First-principles data

[r²SCAN] YScInN3(100) [Imm2, #44], 8.4 Å thin film: vacuum work function = 3.7 eV
[BLYP] CuO(101) [P42/mmc, #131], 10.1 Å thin film: vacuum work function = 5.3 eV [measured: CuO (tenorite, C2/c): work function 5.3 eV]
[DFT-LDA] rock-salt TiN(110), 6.0 Å thin film: surface energy = 3.4 J/m2
[GGA-PBE] CaMg [Cmmm]: calculated band-gap energy = 0.0 eV